1. tetragonal CsLiMnTe$_{2}$ [I-4m2, #119]: HSE06 (remark: not the ground state) theoretical E$_{g}$ 2.27 eV